DFT results

Within r²SCAN, MgAgAl4 in C2/m (+0.8% biaxial strain in the (001) plane) is found to have a longest distance from Al to its first shell of neighbours of 3.060 Å and a strain normal to the (001) plane of -0.858 %.